Formula & Symmetry & System & Method & Remark & Result \\
\hline
tetragonal barium rhodium tantalum oxide (Ba$_{3}$RhTaO$_{7}$) & I4mm & - & MACE-MPA-0 (machine-learned potential) & - & frequency of the lowest Γ-point optical mode (negative values denote imaginary frequencies) 28.80 cm^-1 \\
hexagonal Ba-Au compound BaAu$_{5}$ & P6/mmm & - & PBEsol+SOC & doubtful: the k-mesh, or the interpolation on it, may be too coarse & N(E) within ~0.2 eV of E$_{F}$ 0.462 states/eV per atom \\
trigonal ScGe$_{2}$SbTe$_{5}$ & P3m1 & +0.5% [11$\bar{2}$0] uniaxial strain & rev-vdW-DF2 & - & calculated E$_{g}$ 0.39 eV \\
rhombohedral Zn$_{7}$S$_{4}$Se$_{3}$ & R3m & 29% unlike-species pairs, R3m ordering & DFT-PBE & doubtful: it includes the strain energy of another functional's geometry & formation energy -0.74 eV atom⁻¹ \\
monoclinic indium yttrium aluminum nitride (In$_{2}$Y$_{3}$Al$_{3}$N$_{8}$) & Pm & - & DFT-PBE & - & electron effective mass 0.21 m_e \\
trigonal barium lithium sulfide (BaLi$_{2}$S$_{2}$) & P$\bar{3}$m1 & - & DFT-PBEsol & - & Voigt–Reuss–Hill shear modulus 27.01 GPa; modulus of elasticity (Hill average) 66.65 GPa; C$_{11}$ 68.87 GPa; C$_{12}$ 20.00 GPa; C$_{13}$ 28.39 GPa \\
rhombohedral Li-Ag-Sn compound Li$_{3}$Ag$_{3}$Sn$_{2}$ & R3m & -1% [1$\bar{1}$00] uniaxial strain & CHGNet 0.3.0 (machine-learned potential) & - & total energy per atom referenced to zero strain -1.520 meV per atom; longitudinal stress in uniaxial tension (+) or compression (−) 1.207 GPa \\
tungsten ditelluride & - & two-dimensional crystal & DFT-PBE & - & CBM depth below vacuum 3.58 eV \\
tetragonal cesium lithium iron bromide (Cs$_{4}$LiFeBr$_{8}$) & P4/mmm & - & PET-OMat-S (machine-learned potential) & - & cell volume per atom 47.4 A^3/atom \\
beta-WB & Cmcm & - & DFT-r2SCAN & - & maximum first-shell bond length around boron 1.866 Å \\
Cd2Al3GaS8 & C2 & +3% biaxial strain in the (010) plane & PET-OMAD-S (machine-learned potential) & - & total energy per atom referenced to zero strain 5.324 meV per atom; average of the two in-plane principal stresses (tension taken as positive) 1.211 GPa \\
tetragonal Ni-Cu-Zn compound NiCu$_{2}$Zn & P4/mmm & - & PW91 & - & formation energy -0.12 eV atom⁻¹ \\